Calculated properties

## C49 HfSi₂
r²SCAN results
lowest zone-centre optic mode frequency (negative when imaginary): 111.5 cm-1

## Al₂B₂N₂SbAs (Cm)
r²SCAN results
volumetric mass density: 4.653 g/cm³
mean NN distance: 1.824 Å
unit-cell parameter a: 12.56 Å
b lattice parameter: 3.326 Å
c-axis lattice parameter: 5.765 Å
∠(a, c) of the conventional cell: 117.2 degrees

## PbSc₂SnO₆ (R3)
MACE-MPA-0+D3(BJ) (machine-learned potential) results
G_VRH: 57.30 GPa
E_VRH: 152.0 GPa
elastic modulus C11: 246.1 GPa
elastic modulus C12: 127.7 GPa
elastic modulus C13: 96.07 GPa
elastic modulus C33: 198.8 GPa

## TiNbC₂ (R3m), lattice parameters set to TiCrC₂ values
PBEsol results
lowest zone-centre optic mode frequency (negative when imaginary): 269.6 cm-1